{"compound": "Ca3PbN", "space_group": "Pm-3m", "method": "r2SCAN", "total magnetic moment per atom [μB per atom]": 0.09}
{"compound": "cubic lanthanum oxide fluoride", "space_group": "F-43m, no. 216", "method": "HSE06", "total magnetic moment per atom [μB per atom]": 0.00}
{"compound": "TeOF2", "space_group": "P2_1, no. 4", "method": "r²SCAN+rVV10", "total magnetic moment per atom [μB per atom]": 0.00}
{"compound": "RbCN3H4", "space_group": "Pnma, no. 62", "method": "r²SCAN+rVV10", "total magnetic moment per atom [μB per atom]": 0.00}